Ag<sub>4</sub>Zn<sub>2</sub>Ga<sub>5</sub>(1 1 0) slab (space group C2/m), 8.7 Å thick layer
functional: DFT-LDA
density of states within about 0.2 eV of the Fermi level: 0.284 states/eV per atom

AgCu<sub>2</sub>(11-20) slab (space group P-3m1), 6.7 Å thick layer
functional: DFT-LDA
remark: doubtful: the k-mesh, or the interpolation on it, may be too coarse
density of states within about 0.2 eV of the Fermi level: 0.264 states/eV per atom

Mg3Ag3Zn2 (space group Immm)
functional: r2SCAN meta-GGA
density of states within about 0.2 eV of the Fermi level: 0.210 states/eV per atom

NbMoPt<sub>4</sub>(1 1 0) slab (space group Pmmm), 9.1 Å thick layer
functional: TASK
density of states within about 0.2 eV of the Fermi level: 0.718 states/eV per atom

Rh<sub>2</sub>Co(10-10) slab (space group P-3m1), 6.8 Å thick layer
functional: r2SCAN+rVV10
density of states within about 0.2 eV of the Fermi level: 1.159 states/eV per atom
spin polarisation near the Fermi level: -12.52 %
largest spin moment on one atom: 2.223 μB

IrRh4 (space group I4/m), (110) surface, 8.5 Å film
functional: DFT (PBEsol)
density of states within about 0.2 eV of the Fermi level: 1.423 states/eV per atom

V<sub>4</sub>Ru<sub>4</sub>Ir<sub>5</sub>(1 0 0) slab (space group I4/m), 14.5 Å thick layer
functional: DFT (PBEsol)
density of states within about 0.2 eV of the Fermi level: 0.984 states/eV per atom

MgY<sub>2</sub>Au(1 1 0) slab (space group P4/mmm), 10.4 Å thick layer
functional: HISS+SOC
density of states within about 0.2 eV of the Fermi level: 0.598 states/eV per atom

PtPd<sub>6</sub>Ag<sub>2</sub>(1 0 0) slab (space group C2/m), 8.3 Å thick layer
functional: TM
density of states within about 0.2 eV of the Fermi level: 1.513 states/eV per atom

BaPdAg2 (space group R-3m), (10-10) surface, 8.0 Å film
functional: DFT-LDA
density of states within about 0.2 eV of the Fermi level: 0.345 states/eV per atom

Al2C (space group P63/mmc), (10-10) surface, 13.5 Å film
functional: MS-B86bl
density of states within about 0.2 eV of the Fermi level: 0.062 states/eV per atom

Y<sub>3</sub>RuIn<sub>3</sub>Ge<sub>2</sub> (space group P-62m)
functional: DFT (PBEsol)
density of states within about 0.2 eV of the Fermi level: 0.386 states/eV per atom

HfV<sub>2</sub>P(1 0 0) slab (space group Cmcm), 5.0 Å thick layer
functional: r2SCAN meta-GGA
density of states within about 0.2 eV of the Fermi level: 1.012 states/eV per atom

Hf<sub>3</sub>PdNi<sub>2</sub>Al<sub>3</sub> (space group P-62m)
functional: HSE06 hybrid DFT
density of states within about 0.2 eV of the Fermi level: 0.255 states/eV per atom

Mn<sub>2</sub>Ge, slab model of the (10-10) surface, slab thickness of about 14 Å
functional: BLYP
density of states within about 0.2 eV of the Fermi level: 1.003 states/eV per atom
spin polarisation near the Fermi level: -17.87 %
largest spin moment on one atom: 3.500 μB

MgTi (space group P4/nmm)
functional: r2SCAN meta-GGA
density of states within about 0.2 eV of the Fermi level: 0.535 states/eV per atom
mean Fermi velocity: 3.020 10⁵ m/s

In6GaSn2 (space group C2/m)
functional: HSE06 hybrid DFT
remark: doubtful
density of states within about 0.2 eV of the Fermi level: 0.360 states/eV per atom

Fe<sub>2</sub>Si(10-10) slab (space group P-62m), 22.2 Å thick layer
functional: r2SCAN+rVV10
density of states within about 0.2 eV of the Fermi level: 0.456 states/eV per atom
spin polarisation near the Fermi level: -53.04 %
largest spin moment on one atom: 2.763 μB

Co2Ni3As2 (space group Ibam), (010) surface, 11.0 Å film
functional: DFT (PBEsol)
density of states within about 0.2 eV of the Fermi level: 1.003 states/eV per atom
spin polarisation near the Fermi level: -29.80 %
largest spin moment on one atom: 1.347 μB

BaPt<sub>2</sub>In(11-20) slab (space group R-3m), 9.3 Å thick layer
functional: AM05
remark: doubtful
density of states within about 0.2 eV of the Fermi level: 0.437 states/eV per atom

Rb<sub>2</sub>NbCl<sub>6</sub>(1 1 1) slab (space group Fm-3m), 23.0 Å thick layer
functional: DFT (PBEsol)
density of states within about 0.2 eV of the Fermi level: 1.105 states/eV per atom

MnGaSi (space group I4/mmm)
functional: r2SCAN meta-GGA
density of states within about 0.2 eV of the Fermi level: 0.458 states/eV per atom

RuCoGaGe (space group F-43m), (110) surface, 8.3 Å film
functional: HSE06 hybrid DFT
density of states within about 0.2 eV of the Fermi level: 0.338 states/eV per atom

Ta<sub>2</sub>NbWC<sub>2</sub> (space group P3m1)
functional: r2SCAN meta-GGA
density of states within about 0.2 eV of the Fermi level: 0.310 states/eV per atom